Calculated properties

diamond cubic Si (Fd-3m), Pt on Si's site next to interstitial H, in its lowest form at each charge | HSE06 | lowest eigenvalue of the elastic dipole tensor in charge state 0 (positive for lattice expansion): -5.9 eV | intermediate eigenvalue of the elastic dipole tensor in charge state 0 (positive for lattice expansion): 3.5 eV | maximum eigenvalue of the elastic dipole tensor P_ij for q = 0 (positive = expansive): 4.5 eV
4H-carborundum, Be–F complex (Be_Si–Fᵢ), most favourable atomic arrangement for each defect charge | r²SCAN (remark: not checked against measurements) | P_min (q = -1, E_F at VBM), lowest principal value of the elastic dipole tensor P_ij (P > 0 for expansion): 0.9 eV | elastic dipole tensor, middle principal component, q = -1, E_F at VBM, positive if the defect expands the lattice: 3.6 eV | P_1 in the -1 charge state for E_F = E_v (elastic dipole principal values ordered P_1 ≥ P_2 ≥ P_3, positive for dilatation of the crystal): 30.0 eV